First-principles data

Q: What does HISS give for a V_O–Cl complex near the m-HfO$_{2}$(001)/a-SiO$_{2}$ interface (0.7 Å into the monoclinic HfO2 from interface 1) (remark: one site in one model; the defect moves or rebonds away from this site; the same calculation in HSE06 missed its lab check)?
A: The trap energy above the monoclinic HfO$_{2}$ valence band, +1/0 transition is 5.96 eV.